Calculated properties

With optB88-vdW//rev-vdW-DF2, we obtain for surface reaction Al(CH3O)I2* → AlI2* + CH3O* over Al-terminated D0_23-ZrAl3(110) (remark: the same calculation in rev-vdW-DF2 missed its lab check) a reaction barrier measured from the adsorbed reactant of 0.76 eV and an Ea,app (from the gas-phase reactant) of -2.29 eV.